wurtzite GaN in P63mc, As on N's site, charge +1, 1 unpaired electron, no free-carrier scattering, 1e20 defects/cm³, averaged over directions / PBEsol (partly with r2SCAN force constants) + T-matrix and Boltzmann transport (remark: the same calculation in r2SCAN missed its lab check on dopants that give free carriers; the defect's scattering is probably a little low; leaves out scattering by the defect's spin or reorientation; rough, as its electronic state depends on the k-points; sensitive to a small gap between the defect's levels) / lattice thermal conductivity at 300 K (free paths limited by boundaries to 20 nm) 14.4 W/(m K) / lattice thermal conductivity at 300 K (free paths limited by boundaries to 100 nm) 28.9 W/(m K) / lattice thermal conductivity at 300 K (free paths limited by boundaries to 1000 nm) 50.6 W/(m K)
zinc-blende GaP in F-43m, B on P's site, charge -2, no free-carrier scattering, 1e20 defects/cm³ / r2SCAN + T-matrix and Boltzmann transport (remark: this method missed its lab check on dopants that give free carriers; the defect's scattering is probably a little low) / lattice thermal conductivity at 300 K (free paths limited by boundaries to 20 nm) 7.13 W/(m K) / lattice thermal conductivity at 300 K (free paths limited by boundaries to 100 nm) 18.2 W/(m K) / lattice thermal conductivity at 300 K (free paths limited by boundaries to 1000 nm) 45.8 W/(m K)
B3 AlAs, point defect H(i), charge -1, no free-carrier scattering, 1e20 defects/cm³ / PBEsol (partly with r2SCAN force constants) + T-matrix and Boltzmann transport (remark: the same calculation in r2SCAN missed its lab check on dopants that give free carriers; the defect's scattering is probably a little low) / lattice thermal conductivity at 300 K (with only the defect's force-constant change, as if it had no mass) 32.2 W/(m K)
4H-SiC in P63mc, No. 186, point defect Fe(Si), 4H polytype, hexagonal (h) Si site, neutral, 1e20 defects/cm³, averaged over directions / PBEsol (partly with r2SCAN force constants) + T-matrix and Boltzmann transport (remark: the same calculation in r2SCAN missed its lab check; from a small supercell, whose images affect the defect strongly) / lattice thermal conductivity at 300 K (free paths limited by boundaries to 20 nm) 25.1 W/(m K) / lattice thermal conductivity at 300 K (free paths limited by boundaries to 100 nm) 55.4 W/(m K) / lattice thermal conductivity at 300 K (free paths limited by boundaries to 1000 nm) 114 W/(m K)